First-principles data

## the reaction MoO2F2* → MoOF2* + O* on Mo(321)
r2SCAN+rVV10//rev-vdW-DF2 results
remark: this method puts whole depositions too far uphill
reaction energy (each species adsorbed separately): -0.28 eV

## surface step CH3C(C)C(CH2)CH3* + O* → CH3C(C)C(CH)CH3* + OH* on the (0001) face of ruthenium
r2SCAN+rVV10//rev-vdW-DF2 results
remark: not checked against measurements
reaction energy (each species adsorbed separately): 0.18 eV